Computed values

## α-quartz SiO2(0001) surface with 9.7 F atoms/nm², etch step (*O)SiF3 + HF(g) → *OH + SiF4(g) (HF breaking the last Si-O back bond; once the site has reacted with 1 HF), A_cell = 1.44 nm²
r²SCAN+rVV10 results
remark: charges from the smooth valence density
Bader charge of the reacting O atom at the transition state: -1.56 e
Bader charge of the reacting Si atom at the transition state: 3.29 e
Bader charge of the reacting F atom at the transition state: -0.79 e
Bader charge of the reacting H atom at the transition state: 0.70 e

## amorphous HfO2 surface bearing 6.7 OH groups per nm², reaction [C5H7O2]* + Ru(tmm)(CO)3 → [C5H7O2]Ru(tmm)(CO)2* + CO (Ru(tmm)(CO)3 = tricarbonyl(trimethylenemethane)ruthenium) at a full inhibitor layer of acetylacetone (enol) (bound by Hacac + OH* → C5H7O2* + H2O; 3.3 per nm²), less one molecule per cell,, in-plane cell area 1.19 nm²
r²SCAN+rVV10 results
remark: an unconfirmed saddle; one patch of a glass that a learned potential made
Bader charge of the reacting O atom at the transition state: -1.17 e
Bader charge of the reacting Ru atom at the transition state: 0.92 e
Bader charge of the reacting C atom at the transition state: 1.17 e

## amorphous Al2O3 with 7.2 OH per nm², reaction SiH4 → SiH3* + H*, 1.11 nm² cell
r²SCAN+rVV10 results
remark: one patch of a glass that a learned potential made; the slab has a lower form
Bader charge of the reacting O atom at the transition state: -1.60 e
Bader charge of the reacting Al atom at the transition state: 2.57 e
Bader charge of the reacting Si atom at the transition state: 2.89 e
Bader charge of the reacting H atom at the transition state: -0.76 e